{"compound": "low-density a-InGaZnO4 (ρ = 5.24 g/cm³)", "system": "metal atom (of those within 4 Å) whose 1s level changes most at interstitial H (charge +1)", "method": "LAK on r²SCAN geometries", "remark": "such values missed their lab check; a learned potential made the glass; some sites aren't minima in HSE06", "average magnitude of C_Q(⁷¹Ga) over 11 such Ga sites [MHz]": 16.5, "lowest gallium-71 quadrupolar coupling magnitude C_Q across 11 sites where the atom is gallium [MHz]": 7.0, "magnitude of the strongest ⁷¹Ga NMR quadrupolar coupling C_Q among 11 such Ga sites [MHz]": 28.6, "1σ scatter in the magnitude of C_Q(⁷¹Ga) over 11 sites occupied by Ga [MHz]": 6.3}